Formula	Symmetry	Case	Method	Remark	Result
IrSi	P2₁/c	-2.4% isotropic strain within the (001) plane	BEEF-vdW	-	density of states within about 0.2 eV of the Fermi level 0.127 states/eV per atom; energy relative to the unstrained cell 19.04 meV/atom; mean in-plane stress, positive in tension -9.049 GPa
FeC₄O₄	Ibam	uniaxially strained by +2% along [100], zero transverse strain	rev-vdW-DF2	-	calculated band gap 2.01 eV
Mg₃Y₄Ag	P4/mmm	-1.5% biaxial strain parallel to (110), zero out-of-plane strain	r²SCAN	-	density of states within about 0.2 eV of the Fermi level 0.959 states/eV per atom; energy relative to the unstrained cell 4.516 meV/atom; mean in-plane stress, positive in tension -1.887 GPa
PtSbSe	P3m1	-	GGA-PBEsol	-	formation energy -0.38 eV per atom
Ti3TaC3	Cmcm	-	revTPSS	-	density of states within about 0.4 eV of the Fermi level 0.361 states/eV per atom
TeO₃	R-3c	-	GGA-PBEsol	-	mean electron effective mass 0.49 electron masses
Ba₃FeSn₂O₉	P-3m1	P = 5 GPa	HSE	-	net magnetic moment 0.27 μB per atom
Co₅Cu₂	Immm	-	EAM (force field)	-	shear modulus (Hill average) 62.14 GPa; Young's modulus (Hill average) 165.4 GPa; Poisson's ratio (Hill average) 0.331; longitudinal speed of sound in a polycrystal 5.276 km/s; transverse speed of sound in a polycrystal 2.651 km/s; elastic Debye temperature 394.3 K
Hf₅Sc₂N₃	R-3m	-	PET-MAD-S 1.6 (machine-learned potential)	-	volume 16.5 Å³ per atom
C₃H₅NTe₂	P-1	-	r2SCAN+D3(BJ)	without LO-TO splitting	highest zone-center phonon frequency 3213 cm⁻¹
Y2Cr2C3	C2/m	+2% biaxial strain in the (001) plane, other dimensions held	HSE	-	calculated band gap 0.00 eV
Y₅SiSe₄	I4/m	-	TASK	-	density of states within about 0.2 eV of the Fermi level 0.386 states/eV per atom